Simulation summary

Task: estimate the r²SCAN result for a Ga atom (with a share of the trapped electrons; neighbours O at 1.92, 1.98 and 2.09 Å; nearest metal Zn at 2.47 Å; 3.84 Å from the defect) at interstitial H (charge -1; as a hydroxyl; nearest metals Ga at 2.5 Å, Zn at 2.6 Å, Ga at 2.7 Å, Zn at 2.8 Å and Ga at 3.0 Å) in amorphous Ga-Zn oxide (Ga:Zn = 5:1) (remark: a learned potential made the glass; metals trap two of the electrons).
Answer: increase in s-electron count within the atomic sphere relative to the same atom without the defect 0.23

Task: estimate the r²SCAN result for an In atom (with a share of the trapped electrons; neighbours O at 2.18, 2.19, 2.23 and 2.24 Å; nearest metal Ga at 2.69 Å; 3.87 Å from the defect) at an O vacancy holding one H (charge -1; as H on metal; the missing O was bonded to 1 In, 1 Ga and 2 Zn; nearest metals Zn at 1.8 Å, Zn at 1.9 Å, Ga at 2.1 Å, In at 2.4 Å and In at 3.4 Å) in amorphous mixed oxide of indium, gallium and zinc in the atomic proportions 2:3:1 (remark: a learned potential made the glass; metals trap two of the electrons, and in HSE06 such forms are almost never as stable as charge +1).
Answer: increase in s-electron count within the atomic sphere relative to the same atom without the defect 0.08

Q: What does r²SCAN give for a Zn atom (with a share of the trapped electrons; neighbours O at 1.95, 2.10 and 2.12 Å; nearest metal Zn at 2.51 Å; 2.79 Å from the defect) at interstitial H (charge -1; as a hydroxyl; nearest metals Zn at 2.4 Å, Zn at 2.4 Å, Zn at 2.5 Å, Ga at 2.6 Å and Zn at 2.8 Å) in amorphous Ga-Zn oxide (Ga:Zn = 1:5) (remark: a learned potential made the glass; metals trap two of the electrons, and in HSE06 such forms are almost never as stable as charge +1)?
A: The increase in s-electron count within the atomic sphere relative to the same atom without the defect is 0.06.

Q: What does r²SCAN give for a Ga atom (with a share of the trapped electrons; neighbours O at 1.84, 1.85 and 1.90 Å; nearest metal Ga at 2.66 Å; 1.54 Å from the defect) at an O vacancy (charge 0; the missing O was bonded to 2 Ga and 1 Zn; nearest metals Ga at 1.5 Å, Ga at 1.6 Å, Zn at 1.9 Å, Ga at 3.5 Å and Zn at 3.5 Å) in amorphous mixed oxide of indium, gallium and zinc in the atomic proportions 1:3:2 (remark: a learned potential made the glass)?
A: The increase in s-electron count within the atomic sphere relative to the same atom without the defect is 0.05.

Task: estimate the r²SCAN result for a Zn atom (with a share of the trapped electrons; neighbours O at 1.89, 1.96 and 2.49 Å; nearest metal Ga at 2.40 Å; 1.46 Å from the defect) at an O vacancy (charge 0; the missing O was bonded to 1 Ga and 2 Zn; nearest metals Zn at 1.5 Å, Ga at 1.7 Å, Zn at 1.9 Å, Ga at 3.2 Å and In at 3.6 Å) in amorphous In-Ga-Zn oxide (In:Ga:Zn = 1:4:1) (remark: a learned potential made the glass; includes a lasting rearrangement of the glass).
Answer: increase in s-electron count within the atomic sphere relative to the same atom without the defect 0.17

Task: estimate the r²SCAN result for an In atom (with a share of the trapped electrons; neighbours O at 2.19, 2.21, 2.24, 2.30 and 2.42 Å; nearest metal In at 2.86 Å; 2.58 Å from the defect) at an O vacancy holding one H (charge -1; as H on metal; the missing O was bonded to 3 In; nearest metals In at 1.4 Å, In at 2.2 Å, In at 2.6 Å, In at 3.6 Å and Ga at 3.8 Å) in amorphous mixed oxide of indium, gallium and zinc in the atomic proportions 4:1:1 (remark: a learned potential made the glass; metals trap two of the electrons, and in HSE06 such forms are almost never as stable as charge +1; includes a lasting rearrangement of the glass).
Answer: increase in s-electron count within the atomic sphere relative to the same atom without the defect 0.10

Task: estimate the r²SCAN result for a Ga atom (with a share of the trapped electrons; neighbours O at 1.91, 1.91 and 1.94 Å; nearest metal Ga at 2.45 Å; 1.66 Å from the defect) at an O vacancy holding one H (charge -1; as H on metal; the missing O was bonded to 3 Ga; nearest metals Ga at 1.5 Å, Ga at 1.7 Å, Ga at 2.0 Å, Ga at 3.1 Å and Ga at 3.3 Å) in Ga2O3 with an amorphous structure (remark: a learned potential made the glass; metals trap two of the electrons).
Answer: increase in s-electron count within the atomic sphere relative to the same atom without the defect 0.08

Task: estimate the r²SCAN result for a Ga atom (with a share of the trapped electrons; neighbours O at 1.84, 1.86 and 2.03 Å; nearest metal Ga at 2.37 Å; 1.58 Å from the defect) at an O vacancy (charge 0; the missing O was bonded to 3 Ga; nearest metals Ga at 1.6 Å, Ga at 1.7 Å, Zn at 3.4 Å, Zn at 3.4 Å and Ga at 3.5 Å) in amorphous Ga-Zn oxide (Ga:Zn = 2:1) (remark: a learned potential made the glass; includes a lasting rearrangement of the glass).
Answer: increase in s-electron count within the atomic sphere relative to the same atom without the defect 0.11